Simulation summary

YAu2Al2 (I4/mmm, tetragonal), (100)-oriented surface, 10.2-Å-thick slab / r2SCAN+D3(BJ) (remark: doubtful) / DOS within ~0.2 eV of EF 0.568 states/eV per atom
Sr2Pd3ZnAl4 (P-4m2) / HSE06 / DOS within ~0.4 eV of EF 0.456 states/eV per atom
NiAs-type SnCu (P63/mmc), Ti substituting for Sn, 1 in 16 / LDA (remark: doubtful: it includes the strain energy of another functional's geometry) / ΔE_sub 1.08 eV
Sr2Mn2SnO8 (C2/m, monoclinic), (110)-oriented surface, 10.4-Å-thick slab / HISS / ionisation energy 6.64 eV
Hf3ZrN3 (R3m, rhombohedral), (11-20)-oriented surface, 4.8-Å-thick slab / r2SCAN / surface formation energy 2.50 J m⁻²
SrCaSe3S (Aem2, orthorhombic) / GLLB-SC / CBM effective mass 0.43 m0
CrNi3Mo4B4 (Aem2, orthorhombic) / PET-OMat-S (machine-learned potential) / ΔHf -0.22 eV/atom
Ba2Pt (R-3m, rhombohedral), (11-20)-oriented surface, 11.3-Å-thick slab / HSE06 (remark: doubtful: it includes the strain energy of another functional's geometry) / surface formation energy 0.48 J m⁻²
SrBi2S4 (R-3m, rhombohedral), Pb_Bi center, 1 of 8 replaced / r2SCAN+D3(BJ) / unit cell dimension a 4.091 Å / lattice parameter c 38.20 Å / mean dopant-site bond length (CN = 6) 2.918 Å / volume change per atom -0.389 %
Zr2ZnIn (I4/mmm, tetragonal), (100)-oriented surface, 6.5-Å-thick slab / r2SCAN+SOC / DOS within ~0.2 eV of EF 1.019 states/eV per atom
Cd3STe2 (Imm2), neutral S vacancy, 30-atom cell, from the pure elements / SCAN+rVV10 (remark: doubtful: it includes the strain energy of another functional's geometry) / formation energy 2.89 eV
TaSi6C7 (R3m, rhombohedral) / PET-OMAD-S (machine-learned potential) / compression modulus 209 GPa
YAlO3 (Pnma), Sn substituting for Y, 1 in 8 / mBEEF / net magnetic moment of the simulation cell (spin only) 0.999 μ_B / largest local magnetic moment (spin contribution) 0.452 μ_B
FePtNi2 (I-4m2, tetragonal), (100)-oriented surface, 7.3-Å-thick slab / PBEsol / work function Φ 4.95 eV
Ca2Au3Zn6 (P31m, trigonal), Ca_Zn^0 center (8-fold site), supercell size: 33 atoms, reference: pure elements / r2SCAN (remark: doubtful) / formation energy 0.69 eV
Sr2Cu4Ga3Sn (P-4m2, tetragonal) / PET-OMAD-S (machine-learned potential) (remark: doubtful: the cell is unstable against strain in DFT) / stiffness matrix element C44 12.81 GPa / Poisson's ratio (Voigt–Reuss–Hill average) 0.362